Computed values

We ran r²SCAN on Au6ZnGa2 (space group C2/m) and found that its colour parameter L* is 91, its CIELAB a* (+ red, − green) is 0.00, its b* is 5 and its chroma C* is 5. We ran r2SCAN+U+rVV10 on VCs2Br5 (space group I4mm, no. 107) and found that its depth of the other spin channel's band edge below the valence band maximum is 0.52 eV and its width of the fully spin-polarized energy window above the CBM is 1.22 eV.